- the reaction Ru(PhEt)(chd)* → Ru(cyclo[CH2CHCHCHCHCH])(PhEt)* + H* on Ru(10-15), PhEt: ethylbenzene, chd: 1,3-cyclohexadiene: RPBE//rev-vdW-DF2 saddle-point energy with respect to the gaseous reactant -1.99 eV